First-principles data

DFT (r2SCAN) predicts that holmium indium germanide (Ho11In6Ge4) [I4/mmm, No. 139] has a mean Bader basin volume (Ho) of 18.6 Å³, a mean Bader basin volume (In) of 31.9 Å³ and a mean Bader basin volume (Ge) of 32.3 Å³.
DFT (r2SCAN) predicts that the Hf-Ni-Zn compound Hf2Ni9Zn [P4/mmm, No. 123] has a mean Bader basin volume (Hf) of 11.9 Å³, a mean Bader basin volume (Ni) of 12.3 Å³ and a mean Bader basin volume (Zn) of 10.6 Å³.
DFT (r2SCAN) gives Ce2US6 [Immm] a mean Bader basin volume (Ce) of 18.3 Å³, a mean Bader basin volume (U) of 18.9 Å³ and a mean Bader basin volume (S) of 25.8 Å³.
DFT (r2SCAN) predicts that strontium palladium platinum phosphide (SrPdPtP) [Imm2, No. 44] has a mean Bader basin volume (Sr) of 17.6 Å³, a mean Bader basin volume (Pd) of 23.1 Å³, a mean Bader basin volume (Pt) of 26.6 Å³ and a mean Bader basin volume (P) of 16.8 Å³.
r2SCAN+rVV10 predicts that hafnium zirconium selenide (HfZrSe4) [C2/m, No. 12] has a mean Bader basin volume (Hf) of 13.1 Å³, a mean Bader basin volume (Zr) of 13.2 Å³ and a mean Bader basin volume (Se) of 32.6 Å³.
DFT (r2SCAN) predicts that the Ca-Rh-Pd compound Ca8RhPd2 [Cm, No. 8] has a mean Bader basin volume (Ca) of 20.9 Å³, a mean Bader basin volume (Rh) of 55.5 Å³ and a mean Bader basin volume (Pd) of 56.8 Å³.
DFT (r2SCAN) gives La2AgAl3 [Fmmm] a mean Bader basin volume (La) of 24.3 Å³, a mean Bader basin volume (Ag) of 28.6 Å³ and a mean Bader basin volume (Al) of 24.5 Å³.
DFT (r2SCAN) gives dimolybdenum carbide [P-3m1, No. 164] a mean Bader basin volume (Mo) of 14.2 Å³ and a mean Bader basin volume (C) of 9.2 Å³.
r2SCAN+rVV10 gives cesium cadmium iridium bromide (CsCdIrBr6) [P312, No. 149] a mean Bader basin volume (Cs) of 39.5 Å³, a mean Bader basin volume (Cd) of 17.2 Å³, a mean Bader basin volume (Ir) of 16.4 Å³ and a mean Bader basin volume (Br) of 35.7 Å³.
r2SCAN+rVV10 predicts that cesium rubidium gold phosphide (CsRb2Au3P2) [R-3m, No. 166] has a mean Bader basin volume (Cs) of 37.5 Å³, a mean Bader basin volume (Rb) of 26.7 Å³, a mean Bader basin volume (Au) of 27.0 Å³ and a mean Bader basin volume (P) of 29.4 Å³.
r2SCAN+rVV10 gives cesium thallium tin sulfide (CsTlSnS3) [P-1, No. 2] a mean Bader basin volume (Cs) of 38.3 Å³, a mean Bader basin volume (Tl) of 33.0 Å³, a mean Bader basin volume (Sn) of 18.4 Å³ and a mean Bader basin volume (S) of 34.4 Å³.
r2SCAN+rVV10 predicts that CdTlBr2F [P2_1/m, No. 11] has a mean Bader basin volume (Tl) of 32.0 Å³, a mean Bader basin volume (Cd) of 16.4 Å³, a mean Bader basin volume (Br) of 35.0 Å³ and a mean Bader basin volume (F) of 14.5 Å³.
r2SCAN+rVV10 predicts that C26H18N8O6 [P-1, No. 2] has a mean Bader basin volume (C) of 8.8 Å³, a mean Bader basin volume (H) of 5.0 Å³, a mean Bader basin volume (O) of 16.7 Å³ and a mean Bader basin volume (N) of 15.1 Å³.
r2SCAN+rVV10 predicts that germanium telluride [Pmmn, No. 59] has a mean Bader basin volume (Ge) of 20.4 Å³ and a mean Bader basin volume (Te) of 33.0 Å³.
r2SCAN+rVV10 predicts that zinc gallium chromium telluride (Zn2GaCr3Te8) [R-3m, No. 166] has a mean Bader basin volume (Zn) of 17.3 Å³, a mean Bader basin volume (Ga) of 14.4 Å³, a mean Bader basin volume (Cr) of 12.2 Å³ and a mean Bader basin volume (Te) of 35.5 Å³.
DFT (r2SCAN) predicts that TiPd3Al [Cmcm] has a mean Bader basin volume (Ti) of 9.4 Å³, a mean Bader basin volume (Pd) of 19.2 Å³ and a mean Bader basin volume (Al) of 7.2 Å³.